DFT results

With HSE06, we obtain for Cr1 F8 Rb2 (space group Pnma, no. 62) a calculated least direct gap of 2.17 eV and a calculated band gap with spin-orbit coupling of 2.17 eV.
With HSE06, we obtain for monoclinic copper(II) niobate a calculated least direct gap of 3.73 eV, a density of 5.55 g/cm³ and an energy above competing phases of -2 meV/atom. Measurements on CuNb2O6 (phase not stated) find a density of 5.6 g/cm³.
Calculations on MoSb2O6 (space group Fmm2) with HSE06 yield a calculated least direct gap of 3.05 eV and a calculated band gap with spin-orbit coupling of 2.93 eV.
With HSE06, we obtain for Cd1 Cu2 S1 Sn1 Te3 (space group Cm, no. 8) a calculated least direct gap of 0.69 eV and a calculated band gap with spin-orbit coupling of 0.56 eV.
Calculations on AgAl3As2Se2 (space group P-4m2) with HSE06 yield a calculated least direct gap of 2.08 eV and a calculated band gap with spin-orbit coupling of 2.01 eV.
With HSE06, we obtain for S2 Sb2 Te1 (space group R-3m, no. 166) a calculated least direct gap of 1.21 eV and a calculated band gap with spin-orbit coupling of 1.03 eV.
With HSE06, we obtain for Rb2SnTe5 (space group I4/mcm) a calculated least direct gap of 1.09 eV and a calculated band gap with spin-orbit coupling of 1.03 eV.
Calculations on Ag2 Hf1 O8 P2 (space group P-1, no. 2) (spin polarisation off) with r2SCANh yield a calculated least direct gap of 3.49 eV and a density of 5.30 g/cm³.